C15 SmRu2 by PBE (remark: 4f moments left out) → net spin moment 0.0 μ_B/atom